WCl6(ads) → WCl5(ads) + Cl(ads) on tetragonal WSi2(112) (Si termination, Cl precoverage 6.4 nm⁻²), 1.24 nm² cell; harmonic transition-state theory on rev-vdW-DF2 (remark: this method missed its lab check on clean surfaces' barriers; the layer has a lower arrangement that the search missed; the barrier may be too high, as the path starts above the reactants' lowest state; the surface itself rearranges; the layer rearranges into a higher form than its reference, and a lower one may exist; may include a further rebuilding of the surface; any barrier to entering the layer is left out; may be too fast, as any rise to the separated fragments isn't counted); log10 of the unblocked reaction probability per gas-surface encounter at 300 °C (no blocking by the layer): -1.5
N_O defect in a-Ga-Zn-O (Ga/Zn = 5/1); DD-PBE0 (remark: a learned potential made the glass; not checked against measurements, and a related check on crystals missed); σ(ΔE_rxn) over sites for filling V_O from ½N2 (q = 0 → -1, EF = EC): 0.42 eV
one adsorbed cobalt atom at a step with a triangular microfacet (B type) on the (0001) surface of zirconium; RPBE (remark: the same calculation in r2SCAN+rVV10 missed its lab check on metal adatoms; the program warned about an electronic state; functionals disagree on its spin; the slab's magnetism may be an artefact); adatom binding energy at the foot of the step, relative to the free atom (negative if bound): -4.630 eV
the reaction H2O2* → OOH* + H* on Mo(110) precovered with 4.5 N(CH3)2 per nm², 1.12 nm² cell; harmonic transition-state theory on rev-vdW-DF2 (remark: this method missed its lab check on clean surfaces' barriers; the path may rise further; only an estimate, as no saddle converged; further bonds break past the saddle); log10 of the forward rate coefficient in s⁻¹ at 200 °C: 11.4; log10 of the forward rate coefficient in s⁻¹ at 300 °C: 11.5; log10 of the forward rate coefficient in s⁻¹ at 400 °C: 11.6; log10 of the reverse rate constant in s⁻¹ at 300 °C, per site at unit coverages: 9.4; log10 of the unblocked reaction probability per gas-surface encounter at 300 °C (no blocking by the layer): -1.2
bare cubic TaN(100), distorted, surface Ta atom (bonded to 5 N, and to F of the adsorbate; 0.7 Å below the adsorbate-free surface's top heavy atom) beside intact adsorbed hexafluorobutadiene, coverage 0.65 per nm²; r2SCAN ΔSCF on r2SCAN+rVV10 geometries (remark: its lab check passed, but had no case like this; the thin slab distorts; the surface is metastable, as it has a lower form; the slab is probably too thin, so it may be 0.4 eV off; its calibration, in a metal, may not carry over; at best metastable, as a reacted form is lower); BE(Ta 4f7/2) relative to the Fermi edge with single-line experimental calibration: 24.07 eV
(101) surface of α-cristobalite SiO2 with 4.9 Q³ silanols/nm², loss peak (mostly the O-H stretch of OH bonded to Hf and Si) in the infrared difference spectrum (after less before, reacting groups only, field normal to the surface, 20 cm-1 line width) of the step Hf-O-H* + GaMe3 → Hf-O-GaMe2* + CH4 (earlier: HfCl4 binds at O-H and loses Cl as HCl, then H2O replaces the grafted group's Cl with OH, releasing HCl (three times)), 1.6 nm² cell; r2SCAN+rVV10 (remark: not checked against measurements; the product may have lower forms); equivalent single-line IR intensity of the bleach (peak-height basis, per cell): 14 km/mol
Ti-site Sn in amorphous Ti47N33O20, mean over sites; RPBE on r2SCAN geometries (remark: not checked against measurements; a learned potential made the glass; only 2 sites gave a value; sites were chosen for an easy hop of the host's atom); solute–vacancy binding energy for an adjacent Ti vacancy (positive = attraction): 0.13 eV; activation energy offset from titanium self-diffusion by vacancy hopping (migration energy difference minus vacancy binding energy): -0.54 eV
Ru(0001), with a quarter layer of O in hcp hollows (2×2), band of the skeletal bend at N bonded to two C, Ru and Ti (the lower in wavenumber of 2 such; one mode per cell) at the reacting site after the step Ti(NMe2)4 → Ti(NMe2)3* + NMe2*, 1.0 nm² cell; DFT (PBEsol) (remark: not checked against measurements; the product may have lower forms); infrared band strength per cell for out-of-plane polarisation: 1.8 km/mol
m-phase HfO2(001) on an amorphous SiO2 layer, O atom (bonded to 1 Si at 1.71 Å and 2 Hf at 2.11 to 2.17 Å; 3.4 Å from the defect's centre; at the interface) at interstitial H (charge +1; 1.5 Å into the amorphous SiO2 from the interface) in a stack; PBEsol ΔSCF on HSE06 geometries (remark: atoms' shifts narrowly missed their lab check; one small model of the interface); O 1s BE shift vs. the mean BE inside defect-free m-HfO2: 0.54 eV; O 1s core-level shift in the initial-state approximation, referenced to the average over interior sites of defect-free m-HfO2: 0.07 eV; total minus initial-state O 1s binding-energy shift, both referenced to the average inside monoclinic HfO2 without the defect: 0.47 eV
cubic yttrium(III) oxide in Ia-3, cubic, V(O)–Ca(Y) center, in its lowest form at each charge; DD-r2SCAN (remark: not checked against measurements); trace of the relaxation volume tensor for q = -1, EF at the VBM: 4.4 Å^3; ΔV_rel (q = -1, EF = EC): -0.3 Å^3; lower bound over defect orientations of the formation energy change per unit tensile biaxial strain in the (001) plane, charge -1, Fermi level at VBM: -52 meV/%; maximum dE_f/dε over defect orientations for biaxial tensile strain in the (001) plane, q = -1, EF at the VBM: -36 meV/%; dE_f/dε for uniaxial stress ∥ [110] (ε > 0 in tension, q = -1, EF = E_VBM, min. over orientations): -34 meV/%; strain coefficient of the formation energy (tension positive) for uniaxial loading along [110] with free lateral relaxation, most positive over orientations, charge -1, Fermi level at EV: -3 meV/%
rutile germanium oxide in P4_2/mnm, tetragonal, Fe(Ge); r2SCAN with HSE06 band edges (remark: less sure for a partly filled d or f shell; the host's gap may be too narrow; this method missed its lab check); (+/0) charge transition level above the VBM: 0.78 eV; (+/0) charge transition level below the CBM: 2.97 eV; (0/−) charge transition level above the VBM: 2.17 eV; (0/−) charge transition level below the CBM: 1.59 eV
indium gallium zinc oxide in P2/m, monoclinic, V(Ga)–Sn(Ga) center, with its cations ordered, net spin 1 μB at charge +1 and 2 μB at charge 0, in a metastable form at charge +1; HSE06 + one-dimensional multiphonon theory (remark: may be a broken-symmetry spin state; one charge is never the lowest (negative U); the spin is unsure; from an extrapolated curve; other routes probably dominate; such values missed their lab check badly, and real capture can be far faster); σp(T = 300 K) for direct multiphonon capture of a hole at a defect of charge 0: 5e-17 cm²; σp(T = 150 K) for direct multiphonon capture of a hole at a defect of charge 0: 6.4e-17 cm²; σp(T = 450 K) for direct multiphonon capture of a hole at a defect of charge 0: 4.2e-17 cm²; nonradiative hole capture coefficient at room temperature, direct multiphonon emission, for a centre initially in charge state 0: 4.1e-10 cm³/s; apparent activation energy Eσ for hole capture at charge 0, from the cross-section near 300 K: -0.01 eV
titanium disilicide in Cmcm, orthorhombic, vacancy-mediated migration of K, on Si's site, paired with a vacancy of Si, axes a < c < b; RPBE on r2SCAN geometries (remark: not checked against measurements); binding energy of the solute–vacancy pair (positive values mean binding): 1.57 eV
pre-reactive complex in the gas-phase reaction of MoI4 with (CH3)2NNH2 forming Mo(CH3N(CH3)NH)I3 and HI, triplet; r2SCAN-D4//ωB97X-D3(BJ) (remark: not checked against measurements); enthalpy at 298 K with respect to the infinitely separated reactants: -68.5 kJ/mol
HfZrO4 in Pc, La on Zr's site next to W on Hf's site, polar orthorhombic phase, Hf and Zr in alternate (001) planes, charge -3, spin 1, about C1 symmetry, nucleus: Zr with 7 O at 2.06 to 2.22 Å, 3.46 Å from the atom with the most spin; DD-PBE0 on HSE06 geometries; integrated spin magnetization in the atom's Voronoi volume: 0.008 electrons
magnesia in Fm-3m, cubic, V(Mg)–N(O) center, charge -1, spin 1, about C2v symmetry, nucleus: N with 5 Mg at 2.19 to 2.24 Å, part of the defect and with the most spin; PBEsol on HSE06 geometries; ¹⁴N isotropic hyperfine coupling constant: 14.2 MHz; ¹⁴N dipolar HFCC A_dip (A∥ = A_iso + 2A_dip): -17.0 MHz; ¹⁴N quadrupole coupling constant e²qQ/h: -6.30 MHz; integrated spin magnetization in the atom's Voronoi volume: 1.441 electrons
2H-MoS2 (P63/mmc) substitutionally doped with fluorine to 3.7×10²⁰ cm⁻³ (1% of the sulfur sites), bulk layered crystal, periodic array of neutral dopants, at the undoped r2SCAN+rVV10 lattice, site symmetry m, no spin-orbit coupling; LAK on r2SCAN+rVV10 geometries (remark: not checked against measurements; another form is close in energy, and other methods may prefer it); mag. moment/dopant: 1 Bohr magnetons; local magnetization on F: 0.05 Bohr magnetons; magnetic moment on the atoms neighboring F: 0.92 Bohr magnetons
wurtzite GaN in P63mc, F on N's site next to Fe on Ga's site, charge +1, spin 2, about Cs symmetry, nucleus: F with 3 Ga at 2.09 to 2.14 Å, part of the defect, 2.68 Å from the atom with the most spin; r2SCAN on HSE06 geometries (remark: in a test radical the isotropic part was over 25% off the all-electron value); ¹⁹F isotropic hfc constant: -43.4 MHz; anisotropic ¹⁹F hyperfine constant b (A∥ = a + 2b): 2.13 MHz
CH3OH(ads) → CH2OH(ads) + H(ads) on Ir(111) at a CH2CHCH2 precoverage of 2.9 nm⁻², 1.03 nm² cell; RPBE//rev-vdW-DF2 (remark: not checked against measurements); ΔE_rxn (species adsorbed separately): 0.65 eV
breaking of the In-N bond in a cluster model of InN, InCl2(H2O)-NHIn(OH)2(H2O), on reaction with H3PO4 in the aqueous phase, 3 further explicit waters, etchant at 1 mol/L, a path on which the metal first binds the new group; ωB97M-V/C-PCM//B3LYP-D4 (remark: this method missed its lab check; the change with temperature is unreliable; the metal has fewer neighbors than in many solids, so may react far more easily than its film; the metal may hold too few waters; ωB97M-V's barriers on metals are below measured ones; forms with a further bridge, which can be much lower, were left out); log₁₀(k_TST/s⁻¹) per bond (80 °C, [etchant] = 1 M): 2.9; log₁₀(k_TST/s⁻¹) per bond (160 °C, [etchant] = 1 M): 4.8
first transition state in the aqueous oxidation of the Si-P bond of SiH2(OH)-PH2 (a cluster model of phosphorus-doped silicon) by H2O2 with HCl, 3 further explicit waters, etchant at 1 mol/L, its parts already together, multistep oxidation; at this point: Si-O forms and 2 H transfers; B3LYP-D4/C-PCM; r(Si–P_leaving): 2.268 angstrom; unsigned wavenumber of the imaginary mode: 512 cm^-1; length of the forming Si–O bond: 2.212 angstrom; angle of the bond being formed to the leaving-group bond: 90 degrees
shorted capacitor of wurtzite Al0.67Sc0.33N (0001) on Pt(111) and under Hf-ended HfN(111), 8 cation planes thick, ordered alloy with zigzag chains of the rarer cation, fcc Pt and rock-salt HfN strained to fit the film, abrupt single-domain model, polarized away from the top interface; HSE06 band edges on the r2SCAN+rVV10 line-up (remark: this method missed its lab check); electron Schottky barrier height with polarization pointing away from the interface: 1.24 eV; electron barrier Φe at the interface with positive bound polarization charge: 2.59 eV; φBp at the interface where P points from the electrode into the film: 3.08 eV; hole Schottky barrier height with polarization pointing toward the interface: 1.72 eV
ScAl in Pm-3m, cubic, freestanding 0.77-nm-diameter nanowire oriented along the [111] direction, 14 atoms per repeat, as Al7Sc7, 300 K, current along the wire; PBEsol on rescaled r2SCAN geometries (remark: not checked against measurements; partly reconstructed from the ideal cut; very sensitive to the Fermi level); ballistic Landauer conductance at μ − EF = -0.2 eV: 4.63 G₀; ballistic Landauer conductance at μ − EF = -0.1 eV: 4.32 G₀; ballistic Landauer conductance at μ − EF = +0.1 eV: 2.29 G₀; ballistic Landauer conductance at μ − EF = +0.2 eV: 2.16 G₀
surface reaction MoOI4_ads → MoOI3_ads + I_ads on tetragonal MoSi2(110) terminated by both Mo and Si atoms; optB88-vdW//rev-vdW-DF2 (remark: the same calculation in rev-vdW-DF2 missed its lab check); transition-state energy relative to the adsorbed reactant: 0.12 eV; transition-state energy referenced to the vapour-phase reactant: -6.28 eV
O vacancy near the interface of SiO2 on strain-relaxed Si0.25Ge0.75(001), 4.0 Å into the amorphous SiO2 from interface 1, at a site bonded to 2 Si; HSE06 hybrid DFT (remark: one site in one model; one charge is only metastable; not converged with the cell's size; this method missed its lab check); E(+2/0) − EV, with EV of amorphous SiO2: 2.56 eV; conduction band minimum of amorphous SiO2 minus the (+2/0) charge transition level: 4.91 eV
intermediate in the aqueous cleavage of the Si-C bond of Si(OSiH3)(OH)2-CH3 (a cluster model of a low-k organosilicate) by two HF, 3 further explicit waters, etchant at 1 mol/L, its parts already together, associative path; at this point: adduct; ωB97M-V/SMD//B3LYP-D4; Wiberg bond order between the central Si and the leaving C: 0.78; central Si atomic charge (IAO): 1.82 e; IAO atomic charge on the departing C atom: -0.92 e; new-bond Si–F Wiberg index: 0.48
rhombohedral yttrium oxide fluoride in R-3m, rhombohedral, Pb(Y); r2SCAN meta-GGA; Bader charge of the Pb atom in charge state +1: 2.18 e; Bader charge of the Pb atom in charge state -1: 1.45 e
orthorhombic Hf0.5Zr0.5O2 capacitor with W(001) electrodes, W atom (bonded to 1 F at 2.20 Å and 7 W at 2.60 to 3.28 Å; bonded to the added F; in the electrode's outer plane that the polarization points towards) at F on O's site (2.1 Å into the orthorhombic Hf0.5Zr0.5O2 from the electrode's outer plane that the polarization points towards) in a stack; LAK ΔSCF on r2SCAN geometries (remark: atoms' shifts narrowly missed their lab check; one small model of the interface); XPS binding-energy shift of W 4f from the same atom's defect-free value: -0.13 eV
one B atom on free-standing pristine monolayer 1H-WS2, at the transition state for passing through; r2SCAN+rVV10 (remark: bonds of the sheet break open); strain energy of the sheet: 2.69 eV; total magnetic moment μ_tot (spin contribution): 1 Bohr magnetons
zincblende gallium(III) phosphide in F-43m, cubic, Rh(Ga), net spin 2 μB at charge 0 and 3 μB at charge -1, in a metastable form at charge 0; HSE06 hybrid DFT (remark: such values missed their lab check); Franck–Condon shift dFC in charge state 0, from the geometry of charge state -1: 0.18 eV; Huang–Rhys S of the final charge state 0 after a vertical transition at the geometry of charge state -1: 8.9; effective phonon energy at charge 0, 0/-1 configuration coordinate: 18 meV; Franck–Condon shift dFC in charge state -1, from the geometry of charge state 0: 0.19 eV; Huang–Rhys S of the final charge state -1 after a vertical transition at the geometry of charge state 0: 9.1; effective phonon energy at charge -1, 0/-1 configuration coordinate: 19 meV
Al(N(CH3)2)3(a) + ZrF4(a) → Al(N(CH3)2)3F(a) + ZrF3(a) on Al-terminated D023-ZrAl3 (110); harmonic transition-state theory on r2SCAN+rVV10//rev-vdW-DF2 (remark: the same calculation in rev-vdW-DF2 missed its lab check on barriers); log10 k_fwd (s⁻¹ per site, unit coverages) at 200 °C: -4.2; log10 k_fwd (s⁻¹ per site, unit coverages) at 300 °C: -1.1; log10 k_fwd (s⁻¹ per site, unit coverages) at 400 °C: 1.2; log10 of the reverse rate constant in s⁻¹ at 300 °C, per site at unit coverages: 8.1
interstitial N in the Σ11 (113)[1-10] symmetric tilt GB of CaF2-structured NiSi2, one solute atom per 0.72 nm²; r2SCAN meta-GGA (remark: not checked against measurements; may depend strongly on the coverage; the cut leaves faces that lie above the crystal's plain ones); effect of solute on work of separation, per solute atom, Rice-Wang (positive = cohesion-enhancing, negative = embrittling), without solute rearrangement to other surface sites: -0.43 eV; ΔW_sep per unit area, no solute redistribution after cleavage: -0.10 J/m2